Calculations on an isolated Sn atom adsorbed on the basal plane of single-layer 1T-HfS2 with r2SCAN+rVV10 (remark: may depend on the cell and k-mesh) yield a distance to the closest S atom at the transition state for the easiest surface hop of 2.58 Å, an elevation above the unadsorbed surface's outermost atom at the activated state of the easiest hop of 1.76 Å, a Bader charge at the transition state of the lowest-barrier hop of 0.97 e and an absolute Hirshfeld spin moment of the adatom at the saddle point of the easiest hop of 0.33 μB.